We ran DD-r2SCAN on C on Si's site next to Mg on Si's site in α-quartz SiO2 in P3221 (in its lowest form at each charge) (remark: the supercell may bias an open shell's anisotropy; not checked against measurements) and found that its formation energy shift per percent of tensile biaxial (001) strain, q = -1, at EF = EV is -82 meV/%, its dE_f/dε for uniaxial stress ∥ [100] (ε > 0 in tension, q = -1, EF = E_VBM, min. over orientations) is -51 meV/% and its strain coefficient of the formation energy (tension positive) for uniaxial loading along [100] with free lateral relaxation, most positive over orientations, charge -1, Fermi level at EV is -9 meV/%.
We ran r2SCAN molecular dynamics on one impact of a neutral 12 eV H atom on clean Si(100) surface with the p(2×2) buckled-dimer reconstruction (incidence along the surface normal, lateral distance 1.79 Å to an Si atom at the top and 0.84 Å to an Si atom 1.4 Å below the top, slab temperature 0 K) (remark: not checked against measurements; the slab is thin for this impact; one trajectory, not a mean) and found that its exit angle of the transmitted H (from the normal) is 34 degrees and its scattering angle of the transmitted H (from its incident direction) is 34 degrees.
We ran HSE06 on the calcium–germanium complex (Ca_Al–Ge_Al) in w-AlN (charge -1, spin 1/2, about C1 symmetry, nucleus: Al with 4 N at 1.81 to 1.92 Å, 3.28 Å from the atom with the most spin) (remark: this charge is never the stable one) and found that its aluminum-27 nuclear quadrupole coupling eQV_zz/h is -4.88 MHz, its EFG asymmetry parameter η is 0.75, its atomic spin population (Voronoi partitioning) is 0.011 electrons, its atomic s spin population ρs (PAW sphere) is 0.002 electrons, its p-orbital spin population in the atom's PAW sphere is 0.003 electrons and its d-orbital spin population in the atom's PAW sphere is 0.002 electrons.
When the vacancy–hydrogen complex (V_O–Hᵢ) in m-HfO₂ (3-fold Hf-coordinated O site, mean distance 2.08 Å, total magnetic moment 1 μB for q = +2 and 0 μB for q = +1, metastable configuration for q = +1) is calculated with DD-r2SCAN (remark: one charge is never the lowest (negative U); the pair isn't bound at some charges), the generalized coordinate change ΔQ, charge states +2/+1 is 3.33 amu^½ Å and the max. atomic displacement, +2/+1 is 0.16 angstrom.
We ran r2SCAN on r2SCAN+rVV10 geometries on the adsorbed product of the step H2O → OH* + H* (H2O dissociates at a bond to H) on clean TiN(100) surface (0.86 nm⁻² coverage) (remark: the product may have lower forms) and found that its work function of the adsorbate-covered surface is 3.54 eV.
When the reaction Mo(acac)3* → Mo(CH3C(O)CC(CH3)O)(acac)2* + H* on Mo(110) precovered with 24.0 B per nm² (1.75 nm² cell, acac: acetylacetonate) is calculated with RPBE//rev-vdW-DF2 (remark: the search may have missed a lower arrangement of the layer; the clean surface was searched harder than the layer; it binds differently on the clean surface), the change in transition-state energy from the clean surface, with both energies relative to the gas is 2.79 eV.
When the reaction Rh(acac)(cod)* → Rh(CH3C(O)CHC(CH2)O)(cod)* + H* on Rh(100) (acac: acetylacetonate, cod: 1,5-cyclooctadiene) is calculated with harmonic transition-state theory on optB88-vdW//rev-vdW-DF2 (remark: the same calculation in rev-vdW-DF2 missed its lab check on barriers), the log10 k_fwd (s⁻¹) at 200 °C is 7.2, the log10 k_fwd (s⁻¹) at 300 °C is 8.1, the log10 k_fwd (s⁻¹) at 400 °C is 8.7 and the log10 of the reactive uptake coefficient per gas-surface collision at T = 300 °C is 0.0.
When the iron–sulfur complex (Fe_Ga–S_N) in wurtzite GaN in P6₃mc (charge 0, spin 2, about Cs symmetry, nucleus: N with 4 Ga at 1.96 to 1.97 Å, 2.8 Å from the atom with the most spin) is calculated with HSE06, the p-orbital spin population in the atom's PAW sphere is 0.015 electrons.
When a Hf atom (bonded to 4 N, and to N of the surface) of intact adsorbed Hf(NMe2)4 on a-Si₃N₄ with 4.3 F/nm² and 4.3 NH/nm² (0.86 nm⁻² coverage) is calculated with r2SCAN ΔSCF on r2SCAN+rVV10 geometries (remark: its lab check passed, but had no case like this; one small patch, and a learned potential made the glass; the surface is metastable, as it has a lower form; its calibration, in a metal, may not carry over; less sure for a transition metal in a compound), the Hf 4f7/2 binding energy (referenced to the vacuum level of the adsorbate-free surface, calibrated to one measured line) is 20.72 eV.
When Zr-N scission by HF₂⁻ at an oxidized Zr nitride surface (aqueous, cluster model ZrF₃-NHZr(OH)₃) (microsolvated by 3 extra waters, 1 mol/L etchant, metal binds the entering ligand first) is calculated with ωB97M-V/SMD//B3LYP-D4 (remark: this method missed its lab check; the metal has fewer neighbors than in many solids, so may react far more easily than its film; the metal may hold too few waters; ωB97M-V's barriers on metals are below measured ones; forms with a further bridge, which can be much lower, were left out), the gas-phase electronic term ΔE‡_gas of the Gibbs energy of activation at 25 °C is 153.4 kJ mol⁻¹, the solvation part of ΔG_act (continuum model, T = 25 °C) is -85.4 kJ mol⁻¹, the ΔZPE‡ at 25 °C is -7.1 kJ mol⁻¹, the thermal enthalpy contribution to the Gibbs free energy of activation at 25 °C is 0.5 kJ mol⁻¹ and the -TΔS term in the Gibbs free energy barrier at 25 °C is -0.6 kJ mol⁻¹.
We ran LDA on a bilayer of GaSe-type Ga2SSe (Se-Ga-Ga-S from the bottom) on HfS2 in AbC BaaB stacking (bottom-up stacking notation, uppercase anions, strained into a commensurate 1×1 cell) (remark: not checked against measurements) and found that its energy relative to AbC AccA stacking is 21.96 meV per unit cell, its van der Waals gap (distance between facing atomic planes) is 3.073 angstrom, its electrostatic potential step Δφ across the slab (vacuum above minus below) is -224.1 mV, its interlayer shear frequency ωS in the rigid-layer model is 9.9 cm-1 and its interlayer breathing mode of rigid layers is 28.1 cm-1.
We ran r2SCAN on an O atom (bonded to 2 In and 1 Ga; 3.22 Å from the defect) at an O vacancy holding two H (charge +2; as one H on metal and a hydroxyl; the missing O was bonded to 1 In and 2 Zn; nearest metals Zn at 1.9 Å, Zn at 2.0 Å, In at 2.1 Å, In at 3.3 Å and Ga at 3.4 Å) in amorphous oxide with a metal composition of In:Ga:Zn = 3:1:2 (remark: such values missed their lab check; a learned potential made the glass) and found that its ¹⁷O C_Q is 4.76 MHz and its EFG asymmetry parameter η is 0.17.